DFT results

[DFT (r2SCAN)] orthorhombic Mg2FeGa3 intermetallic (space group Cmcm, No. 63): μ0M = 0.24 T, electron spin polarisation at εF = 4 %
[DFT (r2SCAN)] tetragonal Ni4IrPt5 intermetallic (space group P4/mmm, No. 123): μ0M = 0.43 T, electron spin polarisation at εF = -36 %
[r2SCAN+U] monoclinic MgCr2Ge4O12 (space group C2, No. 5): μ0M = 0.31 T
[r2SCAN+U] triclinic CuNi2Mn3(PO4)6 (space group P1, No. 1): μ0M = 0.23 T
[DFT (r2SCAN)] Sr2EuPtO6 (space group P21/c): μ0M = 0.41 T, electron spin polarisation at εF = 100 %
[r2SCAN+U] rhombohedral potassium beryllium vanadium fluoride KBe2VF8 (space group R-3, No. 148): μ0M = 0.15 T
[DFT (r2SCAN)] orthorhombic Ra2Cd(PO4)(P2O7) (space group Imm2, No. 44): μ0M = 0.046 T
[r2SCAN+U] cubic lutetium nickel oxide LuNi2O4 (space group Fd-3m, No. 227): μ0M = 0.44 T, electron spin polarisation at εF = 100 %
[r2SCAN+rVV10] monoclinic CsAgPuSeS2 (space group P21/m, No. 11): μ0M = 0.27 T, electron spin polarisation at εF = 63 %
[DFT (r2SCAN)] tetragonal Ni3Au4 intermetallic (space group I4/mmm, No. 139): μ0M = 0.13 T, electron spin polarisation at εF = -23 %
[DFT (r2SCAN)] trigonal Rh2PtGa3 intermetallic (space group P-3m1, No. 164): μ0M = 0.051 T, electron spin polarisation at εF = -31 %
[DFT (r2SCAN)] triclinic silver copper fluoride Ag5CuF6 (space group P-1, No. 2): μ0M = 0.065 T, electron spin polarisation at εF = -26 %
[DFT (r2SCAN)] cubic WMnFe4 intermetallic (space group F-43m, No. 216): μ0M = 1.87 T, electron spin polarisation at εF = 4 %
[r2SCAN+U] K2Pu3O6 (space group C2/m): μ0M = 0.78 T
[DFT (r2SCAN)] VNi14Ge (space group P4/mmm): μ0M = 0.42 T, electron spin polarisation at εF = -72 %
[DFT (r2SCAN)] GdTc3O12 (space group R3c): μ0M = 0.24 T
[r2SCAN+U] tetragonal iron protactinium hafnium oxide Fe2PaHfO8 (space group I-4m2, No. 119): μ0M = 0.69 T, electron spin polarisation at εF = 100 %
[r2SCAN+U+rVV10] trigonal potassium yttrium vanadium bromide KYVBr6 (space group P-31c, No. 163): μ0M = 0.12 T
[DFT (r2SCAN)] rhombohedral rhodium plutonium fluoride RhPuF6 (space group R-3, No. 148): μ0M = 0.48 T
[r2SCAN+rVV10] triclinic C10H12Br4CoN2 (space group P-1, No. 2): μ0M = 0.091 T
[DFT (r2SCAN)] Co3Ni (space group Pm-3m): μ0M = 1.71 T, electron spin polarisation at εF = -67 %
[DFT (r2SCAN)] rhombohedral zirconium silver carbide Zr2AgC (space group R-3m, No. 166): μ0M = 0.11 T, electron spin polarisation at εF = -57 %
[r2SCAN+U+rVV10] Cs2CdCrCl6 (space group I4/mmm): μ0M = 0.17 T
[r2SCAN+U] trigonal barium iron hafnium oxide Ba3Fe2HfO9 (space group P-3m1, No. 164): μ0M = 0.47 T, electron spin polarisation at εF = 81 %